Calculated properties

Crystal	System	Theory	Remark	Anion switching displacement relative to the cations (mean) [Å]	Path-averaged effective charge of an anion [e]
polar o-phase HfO2:Ce (12.5% of cations) with the Ce atoms clustered on neighbouring sites	stress-free, Hf28Ce4O64 cell, uniform polarization reversal through the tetragonal structure	r2SCAN+rVV10	-	0.534	-1.93
cation-codoped polar orthorhombic HfO2 containing La (6.25% of cation sites) and Mo (3.12% of cation sites)	stress-free, one quasi-random Hf29La2MoO64 cell, uniform polarization reversal with oxygen crossing the cation planes, through Pbcm	r2SCAN+rVV10	-	0.705	-2.04
Ti-alloyed polar Pca2₁ HfO2 with Ti on 6.25% of cation sites	(001) film at -3% biaxial strain, one quasi-random Hf30Ti2O64 cell, uniform polarization reversal through the tetragonal structure	r2SCAN+rVV10	the tetragonal structure is no minimum here, so the path may pass by others	0.623	-2.06
polar orthorhombic (Pca21) Hf0.5Zr0.5O2 with Ce on 6.25% of the cation sites	(001) film at -2% biaxial strain, one quasi-random Hf15Zr15Ce2O64 cell, uniform polarization reversal through the tetragonal structure	r2SCAN+rVV10	-	0.585	-2.03
polar orthorhombic (Pca21) HfO2 with Mg on 3.12% of the cation sites and compensating vacancies on 1.56% of the O sites	(001) film at +3% biaxial strain, one quasi-random Hf31MgO63 cell, uniform polarization reversal with oxygen crossing the cation planes, through Pbcm	r2SCAN+rVV10	-	0.767	-2.08
polar orthorhombic (Pca21) Hf0.5Zr0.5O2 with Cr on 6.25% of the cation sites and compensating vacancies on 1.56% of the O sites	stress-free, one quasi-random Hf15Zr15Cr2O63 cell, uniform polarization reversal with the polar and spacer layers swapping roles	r2SCAN+rVV10	-	0.509	-1.94
polar orthorhombic (Pca21) ZrO2 with Y on 6.25% of the cation sites, Sc on 6.25% of the cation sites and compensating vacancies on 3.12% of the O sites	stress-free, one quasi-random Zr28Y2Sc2O62 cell, uniform polarization reversal with the polar and spacer layers swapping roles	r2SCAN+rVV10	a more distorted form of the stress-free polar phase is lower	0.460	-1.99
wurtzite GaN with In on 4.17% of the cation sites	stress-free, one quasi-random Ga46In2N48 cell, uniform polarization reversal through the layered hexagonal structure	r2SCAN+rVV10	-	1.280	-2.97
Sc- and F-doped o-ZrO2 (Pca2₁), Sc on 12.5% of cation sites and F on 6.25% of anion sites	stress-free, one quasi-random Zr28Sc4O60F4 cell, uniform polarization reversal with the polar and spacer layers swapping roles	r2SCAN+rVV10	-	0.555	-1.90
polar orthorhombic (Pca21) HfO2	(001) film at -2% biaxial strain, uniform polarization reversal through the tetragonal structure	r2SCAN+rVV10	-	0.602	-2.02
Sc- and F-doped o-HfO2 (Pca2₁), Sc on 12.5% of cation sites and F on 6.25% of anion sites	stress-free, one quasi-random Hf28Sc4O60F4 cell, uniform polarization reversal with oxygen crossing the cation planes, through Pbcm	r2SCAN+rVV10	-	0.699	-1.90
polar orthorhombic (Pca21) Hf0.5Zr0.5O2 with Co on 3.12% of the cation sites and compensating vacancies on 1.56% of the O sites	stress-free, one quasi-random Zr16Hf15CoO63 cell, uniform polarization reversal with oxygen crossing the cation planes, through Pbcm	r2SCAN+rVV10	-	0.700	-2.01